Simulation summary

With PET-MAD-S 1.6 (machine-learned potential), we obtain for SnPb2SSe2 [No. 164] (+1% biaxial strain in the (10-10) plane) a strain energy of 1.392 meV atom⁻¹ and an average in-plane stress (tensile positive) of 0.761 GPa.
Calculations on Cu2HgSiSeTe3 [Cm] (-2.4% uniaxial strain along [100]) with PBEsol yield a strain energy of 2.862 meV atom⁻¹ and a longitudinal stress in uniaxial tension (+) or compression (−) of -1.482 GPa.